Calculated properties

Task: estimate the DFT (PBEsol) result for NaCuBi2O2Se2 (#115).
Answer: enthalpy of formation -0.79 eV per atom

Q: What does rVV10 give for Hg2Sn2Se3Te (#38)?
A: The enthalpy of formation is -0.16 eV per atom.

Task: estimate the MACE-MPA-0 (machine-learned potential) result for Pb4SSe3 (C2/m).
Answer: enthalpy of formation -0.57 eV per atom

Q: What does DFT (r2SCAN) give for TiV2Ge2 (P4/mbm)?
A: The enthalpy of formation is -0.43 eV per atom.

Q: What does DFT (PBEsol) give for LiNbCoAl (P-43m)?
A: The enthalpy of formation is -0.16 eV per atom.

Q: What does DFT (r2SCAN) give for ScIn3AlN5 (R3m)?
A: The enthalpy of formation is -0.66 eV per atom.

Task: estimate the DFT (r2SCAN) result for Ni12MgSi3 (#123).
Answer: enthalpy of formation -0.33 eV per atom

Q: What does GAM give for Mg2Pb2S3Se (Cmm2)?
A: The enthalpy of formation is -0.60 eV per atom.

Task: estimate the PET-OMat-S (machine-learned potential) result for MnIr2Ge (#225).
Answer: enthalpy of formation -0.17 eV per atom

Q: What does hybrid DFT (HSE06) give for ZrMoSe4 (#10) (remark: doubtful: it includes the strain energy of another functional's geometry)?
A: The enthalpy of formation is -0.89 eV per atom.

Q: What does DFT (PBEsol) give for SrLi2Pt (Cmcm)?
A: The enthalpy of formation is -0.42 eV per atom.

Task: estimate the DFT (PBEsol) result for ordered CdS0.8Se0.2 (#87).
Answer: enthalpy of formation -0.52 eV per atom

Task: estimate the SevenNet-l3i5 (machine-learned potential) result for Fe2Co2Ni (#160).
Answer: enthalpy of formation 0.05 eV per atom

Task: estimate the MACE-MPA-0 (machine-learned potential) result for V3NiN (#221).
Answer: enthalpy of formation -0.55 eV per atom

Q: What does DFT (PBEsol) give for RuP4 (C2221)?
A: The enthalpy of formation is -0.50 eV per atom.

Q: What does DFT (r2SCAN) give for LaPd (#63)?
A: The enthalpy of formation is -0.85 eV per atom.
When it is measured, the formation enthalpy is -150 kJ/mol (298 K, high temperature calorimetry).

Q: What does rev-vdW-DF2 give for In2ZrCl6 (P-31m)?
A: The enthalpy of formation is -1.54 eV per atom.

Q: What does DFT (LDA) give for In2AlAsN4 (#6) (remark: doubtful: it includes the strain energy of another functional's geometry)?
A: The enthalpy of formation is -0.45 eV per atom.

Q: What does r²SCAN+SOC give for SrPdSb (#194)?
A: The enthalpy of formation is -1.00 eV per atom.

Q: What does BEEF-vdW give for Sr2OSe (#129)?
A: The enthalpy of formation is -2.43 eV per atom.

Task: estimate the DFT (PBEsol) result for LiIr2CuO6 (R3).
Answer: enthalpy of formation -0.94 eV per atom

Q: What does PET-OMAD-S (machine-learned potential) give for Zr6PtSn (#200)?
A: The enthalpy of formation is -0.50 eV per atom.

Task: estimate the BEEF-vdW result for FeIn2SnO6 (#148) (spins ferromagnetic).
Answer: enthalpy of formation -1.40 eV per atom

Task: estimate the DFT (r2SCAN) result for Cu2GeTe3 (#44).
Answer: enthalpy of formation -0.13 eV per atom
Measurements on Cu2GeTe3 (phase not stated) find a formation enthalpy of -92 kJ/mol (298 K, EMF).